Calculated properties

Calculations on interstitial H next to interstitial H in HfZrO4 (space group Pc) (polar orthorhombic phase, Hf and Zr in alternate (001) planes, charge -1, spin 1/2, about C1 symmetry, nucleus: O with 1 H at 2.13 Å, 2 Hf at 2.13 to 2.20 Å and 2 Zr at 2.13 to 2.33 Å, 4.6 Å from the atom with the most spin) with HSE (remark: this charge is never the stable one) yield a ¹⁷O isotropic hyperfine coupling constant of -16.6 MHz, an anisotropic ¹⁷O hyperfine coupling constant b (A∥ = a + 2b) of -5.54 MHz, a ¹⁷O nuclear quadrupole coupling e²Qq/h of -1.05 MHz, an EFG asymmetry parameter η of 0.75, a N↑ − N↓ in the atom's Voronoi cell of 0.036 electrons and a s contribution to the site's PAW-sphere spin magnetisation of 0.002 electrons.
With PBEsol on HSE06 geometries, we obtain for a pair made of Ti at the Hf position and a vacancy on the O sublattice (TiHf–VO) in baddeleyite-type hafnium(IV) oxide (charge -1, spin 1/2, on the O site with 3 Hf at a mean 2.08 Å, about C1 symmetry, nucleus: O with 2 Hf at 2.02 to 2.03 Å and 1 Ti at 2.06 Å, 2.06 Å from the atom with the most spin) a ¹⁷O isotropic hyperfine coupling constant of 4.07 MHz, an anisotropic ¹⁷O hyperfine coupling constant b (A∥ = a + 2b) of -1.30 MHz, a ¹⁷O nuclear quadrupole coupling e²Qq/h of 0.49 MHz and a N↑ − N↓ in the atom's Voronoi cell of 0.008 electrons.